First-principles data

HSE predicts that the (010) surface of As4 In2 Sr3 (C2/m, monoclinic) (8.7 Å thick layer) has a mean distance to the nearest neighbour of 2.723 Å, a distance between the film's outermost nuclei of 6.757 Å and a shortest distance between two atoms of 2.484 Å. MS0 predicts that the (100) surface of Ag1 Ni2 Sn1 (Ama2, orthorhombic) (8.8 Å thick layer) has a work function of 4.64 eV. GGA-PBEsol gives the (010) surface of SrZrSe3 (Pnma) (3.9 Å film) an electron affinity of 4.62 eV. BEEF-vdW gives a substitutional Te impurity at the Sb site in ordered ScAs₀.₅Sb₀.₅ (P6₃/mmc, hexagonal) (1-in-8 replacement) (remark: doubtful) a density of states within about 0.4 eV of the Fermi level of 0.339 states/eV per atom. PET-OMat-S (machine-learned potential) gives Al5 Cu3 Pt4 Ta2 Ti2 (Fmm2, orthorhombic) a bulk modulus of 156 GPa. r²SCAN predicts that the (11-20) surface of RbAlSbH (R3m) (17.5 Å film) has a surface energy of 0.41 J/m². optB88-vdW predicts that the (010) surface of In1 N1 O1 Zn1 (Pmc2₁, orthorhombic) (11.6 Å thick layer) has an ionization potential of 5.64 eV. HSE12s gives a substitutional Co impurity at the Ni site (site 1 of 2) in Al2 Ni3 (Fdd2, orthorhombic) (1-in-18 replacement) (remark: doubtful: the run may have ended in a false, metastable or unconverged electronic or spin state) a density of states within about 0.4 eV of the Fermi level of 0.360 states/eV per atom. r²SCAN predicts that Zn substituting for Si in Ta2Si (I4/mcm) (1 in 8) has a lattice constant a of 6.181 Å, a lattice constant c of 5.047 Å, a mean distance from the doped site to its 10 nearest neighbours of 2.625 Å and a change in volume per atom of 0.364 %. HSE gives ordered Ba₀.₅Sr₀.₂₅Ca₀.₂₅ (P4mm, tetragonal) (remark: doubtful: it includes the strain energy of another functional's geometry) a formation energy of 0.02 eV per atom. revTPSS predicts that C15 TaV₂ has a density of states within about 0.4 eV of the Fermi level of 1.383 states/eV per atom. r2SCAN+rVV10 predicts that a substitutional As impurity at the Si site in Al3 Fe1 La3 Si2 (P31m, trigonal) (1-in-6 replacement) has a density of states within about 0.4 eV of the Fermi level of 0.489 states/eV per atom. r²SCAN gives a substitutional Ge impurity at the In site (site 4 of 8) in ordered InP₀.₇₅As₀.₂₅ (P3m1, trigonal) (1-in-24 replacement) a lattice constant a of 4.198 Å, a lattice constant c of 27.58 Å, a mean distance from the doped site to its 4 nearest neighbours of 2.484 Å and a change in volume per atom of -0.397 %. rVV10 gives Co1 In1 Mg3 (P4/mmm, tetragonal) a formation energy of 0.21 eV per atom. r2SCAN+SOC gives Au1 Ca1 La1 Zn1 (F4̄3m, cubic) a volume of 25.1 Å³ per atom. GFN1-xTB (tight binding) gives Sn5Si4Ge (Cm) an energy of mixing from SnGe and SnSi in the Cm structure of -30.82 meV/atom. HSE gives ordered BeZn₀.₂₅Cd₀.₇₅S₀.₅Te₁.₅ (Fmm2, orthorhombic) an energy of mixing from Be2Cd2STe3 and Be2Zn2STe3 in the Pmm2 structure of 2.419 meV/atom. PET-OMAD-S (machine-learned potential) predicts that ordered Mg₀.₇₅Cd₀.₂₅TaCu₄ (P4̄3m, cubic) has a volume of 13.4 Å³ per atom. SevenNet-0 (machine-learned potential) predicts that Fe1 Pt2 Zn1 (P4/mmm, tetragonal) has an elastic constant C11 of 161.2 GPa, an elastic constant C12 of 163.2 GPa, an elastic constant C13 of 149.3 GPa, an elastic constant C33 of 223.5 GPa and an elastic constant C44 of 44.86 GPa. PBE0@PBE predicts that the (100) surface of Hf1 O6 Sn1 Sr2 (I4/m, tetragonal) (8.5 Å thick layer) has a calculated band gap of 4.97 eV. optB86b-vdW predicts that Nb1 Zr2 (P4/nmm, tetragonal) has a density of states within about 0.4 eV of the Fermi level of 1.472 states/eV per atom. HSE gives Ag2 B1 Ga1 O4 (I4̄, tetragonal) a mean electron effective mass of 0.34 electron masses. r2SCAN+D3(BJ) gives the (010) surface of Cd2 O1 S1 (Cm, monoclinic) (3.9 Å thick layer) an electron affinity of 4.06 eV. GGA-PBEsol gives a substitutional Zn impurity at the Fe site in full-Heusler MnFe₂Si (1-in-16 replacement) a density of states within about 0.4 eV of the Fermi level of 0.799 states/eV per atom, a spin polarisation near the Fermi level of 78.97 %, a net spin moment of the cell of 24 μB and a largest spin moment on one atom of 2.454 μB.